DFT results

Within hybrid DFT (HSE06), the (0001) surface plane of C40 CrSi₂ (10.5 Å thick) is found to have an ionization potential of 4.20 eV.
Within hybrid DFT (HSE06), the neutral point defect Si_Ni (next to 5 Si and 3 V) in VNi₂Si₃ (R3m) (24-atom supercell, elemental reference states) (remark: doubtful: it includes the strain energy of another functional's geometry) is found to have a defect formation energy of 1.72 eV.
The neutral point defect V_Sc (site 4 of 5) in Sc₁₂GaAl₃ (P4/mmm) (32-atom supercell) was studied in DFT (LDA), where its near-Fermi-level density of states (DOS, window half-width ≈ 0.4 eV) equals 1.289 states/eV per atom.
The neutral point defect V_Sn in SnGe₅Si₂ (Pmm2) (32-atom supercell) was studied in hybrid DFT (HSE06), where its computed E_gap (HOMO-LUMO) equals 0.000 eV.
Within HSEsol, the (100) surface plane of BeZn₃Se₄ (I-42m) (8.3 Å thick) is found to have a computed lowest direct bandgap of 1.863 eV.
The neutral point defect Ag_As in SrCaAg₂As₂ (P-3m1) (24-atom supercell) was studied in DFT (r2SCAN), where its computed E_gap (HOMO-LUMO) equals 0.000 eV.
Ba₅Bi₂O₂ (C2/m) was studied in DFT (LDA), where its computed lowest direct bandgap equals 0.899 eV.
Within TM, a (001) film of CrRh2 (about 11 Å thick) is found to have a net spin moment of 0.59 μ_B/atom.